{"compound": "CdSe(10-10) (P6_3mc)/ThS2(001) (Pnma) heterojunction", "method": "r²SCAN+rVV10 with HSE06 band edges", "VBO (CdSe relative to ThS2) [eV]": -0.447, "CBO (CdSe relative to ThS2) [eV]": -0.637}
{"compound": "P42/mnm MgF2(101) on Fdd2 PtF4(100), fit 2", "method": "r²SCAN+rVV10 with HSE06 band edges", "VBO (MgF2 relative to PtF4) [eV]": -1.95, "CBO (MgF2 relative to PtF4) [eV]": 4.38}
{"compound": "Ir3Ga gate electrode on HfSiO4", "method": "r2SCAN", "remark": "a learned potential made the glass", "work function of the metal surface exposed by separating the interface [eV]": 4.63, "unrelaxed work of separation [J/m2]": 0.855}
{"compound": "Fm-3m Au(110) on Ama2 Sr2SnS4(010)", "method": "r²SCAN+rVV10 with HSE06 band edges", "remark": "this method failed a lab check: a barrier's change between two metals on one substrate", "Schottky barrier to the conduction band [eV]": 2.11, "Schottky barrier to the valence band [eV]": 1.47}
{"compound": "Co2Sc6Si", "space_group": "Immm", "method": "r2SCAN", "net spin moment [μB per atom]": 0.00}
{"compound": "Fm-3m Al(110) on P61 In2Se3(10-10)", "method": "r²SCAN+rVV10", "minimum atom–atom distance between film and substrate [Å]": 2.42, "interface dipole (ID) [eV]": -0.493}
{"compound": "Pbam Pb3O4(100) on F-43m AlSb(110)", "method": "r²SCAN+rVV10 with HSE06 band edges", "VBO (Pb3O4 relative to AlSb) [eV]": -0.997, "CBO (Pb3O4 relative to AlSb) [eV]": -0.809}
{"compound": "film of Pt(111) (Fm-3m) on Cs2ZrCl6(111) (Fm-3m)", "method": "r²SCAN+rVV10", "minimum atom–atom distance between film and substrate [Å]": 3.09, "interface dipole (ID) [eV]": 1.18}
{"compound": "P-4m2 HgCdTe2(001) [zincblende (100)] on P-4m2 InGaSb2(100) [zincblende (110)]", "method": "r²SCAN+rVV10", "work per unit area to separate the interface into two free surfaces [J/m2]": 0.375, "minimum atom–atom distance between film and substrate [Å]": 2.68, "interface dipole (ID) [eV]": -0.000206}
{"compound": "Ruddlesden–Popper Sn2Ba3O7", "method": "TASK", "TASK-calculated energy separation between the lowest direct gap and the fundamental gap [eV]": 0.32}
{"compound": "film of Pd3Te2(010) (Cmcm) on Sr3Ti2O7(001) (I4/mmm)", "method": "r²SCAN+rVV10", "remark": "this method failed a lab check: work of separation", "work per unit area to separate the interface into two free surfaces [J/m2]": 1.09}
{"compound": "film of Al(100) (Fm-3m) on Rb2Se(111) (Fm-3m), lattice match 2", "method": "r²SCAN+rVV10", "remark": "this method failed a lab check: work of separation", "work per unit area to separate the interface into two free surfaces [J/m2]": 0.254}